First-principles data

According to HSE, ErFeO3 (space group Pnma) (remark: of the electrons alone, at long wavelengths) has a real part of the refractive index of 2.22 and a refractive index anisotropy (Δn) of 0.0550.